At the HSE06 on r2SCAN geometries (VASP) level, interstitial sodium at an intrinsic stacking fault on the (111) plane of GaP in F$\bar{4}$3m, no. 216 (net charge +1 e) (remark: not checked against measurements; uncertain by about 0.005 eV from the potential step across the fault) shows a minimum segregation energy over sites in the planar fault, for the side of the polar fault on which the defect has the lower energy, negative if bound to the fault of -0.554 eV.
At the PBEsol on r2SCAN geometries level, W on Ru's site at the I2 stacking fault on (0001) in Ru in P63/mmc (remark: not checked against measurements) shows an E$_{seg}$ at the site nearest the fault plane, negative for binding of -0.087 eV.
According to r2SCAN (VASP), Pb_Si at the (111) intrinsic stacking fault in Si in Fd$\bar{3}$m, no. 227 (net charge 0 e) (remark: not checked against measurements) has an E$_{seg}$ at the site nearest the fault plane, negative for binding of -0.091 eV and a change in fault energy per 1% of sites, estimated for a dilute random solid solution of -1.2 mJ/m².
According to r2SCAN (VASP), Re substituting for Al at the (111) coherent twin boundary in Al in Fm$\bar{3}$m, no. 225 (remark: not checked against measurements; the reference site may not be converged) has an E$_{seg}$ at the site nearest the fault plane, negative for binding of -0.035 eV.
At the r²SCAN level, In_Rh at the (111) intrinsic stacking fault in Rh in Fm$\bar{3}$m, no. 225 (remark: not checked against measurements) shows an E$_{seg}$ at the site nearest the fault plane, negative for binding of -0.137 eV.
At the r²SCAN level, Sn solute atom at an N lattice site near the I1 SF on (0001) of InN in P6$_{3}$mc, no. 186 (net charge -1 e) (remark: not checked against measurements) shows a dopant segregation energy at the site closest to the fault plane, taken from the side of the polar fault with the lower dopant energy, negative values meaning segregation is favored of -0.103 eV.
At the PBEsol on rescaled r2SCAN geometries (VASP) level, an interstitial sodium atom at an extrinsic-type stacking fault lying in the (111) plane of Ge in Fd$\bar{3}$m, no. 227 (net charge +1 e) (remark: not checked against measurements) shows a segregation energy at the most favorable site in or next to the fault (negative if bound) of -0.515 eV.
At the r²SCAN level, Hf substituting for Mo at the (110) stacking fault in MoSi$_{2}$ in I4/mmm, no. 139 (R = 1/4[1$\bar{1}$1]) (remark: not checked against measurements) shows an E$_{seg}$ at the site nearest the fault plane, negative for binding of -0.238 eV and a minimum segregation energy among sites near the fault, negative if attractive of -0.239 eV.